- alpha-Al2O3 in R-3c, Y on Al's site next to a vacancy of O: HSE (remark: a lower state of Y_Al–v_O(+3) may be missing) transition level above valence band (+3/+2) 0.24 eV, transition level below conduction band (+3/+2) 7.87 eV
- Ag3SSe3V in R3m, interstitial S: r²SCAN+rVV10 with HSE06 band edges transition level above valence band (0/-1) 0.83 eV, transition level below conduction band (0/-1) 0.72 eV
- C13H13AgN4O3S in P-1, (010) surface, ending in H over 2 H and C: r²SCAN+rVV10 outer atoms move out from slab middle (H) 0.05 Å
- GaO6SbSr2 in I4/m, Sr-site vacancy: HSE transition level above valence band (+2/-1) 0.53 eV, transition level below conduction band (+2/-1) 2.70 eV, transition level above valence band (-1/-2) 0.67 eV, transition level below conduction band (-1/-2) 2.57 eV
- 2H-tin disulfide in P-3m1, N substituting for S: r²SCAN+rVV10 with HSE06 band edges zero phonon line (hole capture at charge -1) 1.35 eV, relaxation energy (hole capture at charge -1) 0.56 eV, mean phonon energy (hole capture at charge -1) 28 meV, lower bound on the Huang Rhys factor (hole capture at charge -1) 20.3, classical barrier to nonradiative capture (hole capture at charge -1) 0.28 eV, emission peak if radiative (hole capture at charge -1) 0.79 eV
- (10-11) O3-type sodium titanium disulfide surface, terminated by half a layer of Na, with S beneath: r²SCAN moment within spheres of topmost atoms (Ti) 0.61 μB
- cubic boron nitride, N-site vacancy: PBE0 (remark: v_N(-3) can rearrange into a lower defect; v_N(-3) has rearranged away from the named sites; v_N can rearrange into a lower defect; at or just beyond a band edge in HSE06) transition level above valence band (-1/-3) 6.30 eV, transition level below conduction band (-1/-3) 0.26 eV
- monoclinic hafnium oxide in P21/c, defect pair of Ca substituting for Hf and Lu substituting for Hf: HSE metastable transition level above valence band (-2/-3) 1.22 eV, metastable transition level below conduction band (-2/-3) 4.47 eV
- SSe3Sr4 in R-3m, Sr-site vacancy, 6c site (0, 0, 0.13): r²SCAN+rVV10 with HSE06 band edges emission width at 300 K (electron capture at charge -1) 0.38 eV
- CuGeS7Y3 in P63, Y-on-Cu antisite: HSE (remark: further charges may be stable) transition level above valence band (+2/0) 2.26 eV, transition level below conduction band (+2/0) 0.60 eV
- NiV2O6 in P-1, (010) surface, ending in 3 O over V: r²SCAN+U filled surface states above valence top 0.11 eV, tensile surface stress averaged over directions -0.4 N/m
- BiFS2Sr in P4/nmm, F-site vacancy: HSE (remark: By its imaginary polar vibration the perfect crystal would distort at 0 K, and these numbers are for the undistorted form) transition level above valence band (+1/0) 1.22 eV, transition level below conduction band (+1/0) 0.00 eV
- (010) BaMn2O3 surface in Immm, BaMn2O3-terminated, with BaMn2O3 beneath: r²SCAN+U moment within spheres of topmost atoms (Mn) 3.96 μB
- (0001) Ga3Nb2Pt surface in P63/mmc, Nb-terminated, with Pt beneath: r²SCAN work function 4.05 eV
- (103) CaCu4Si4Y surface in P4/mmm, terminated by 2 Cu, with 2 Si beneath: r²SCAN work function 3.99 eV
- (100) double perovskite barium manganese tungstate surface, O-terminated, with 2 Ba beneath and, on the other side, MnWO4-terminated, with O beneath: r²SCAN+U mean surface energy 1.16 J/m², filled surface states above valence top 0.73 eV, mean tensile surface stress averaged over directions 1.6 N/m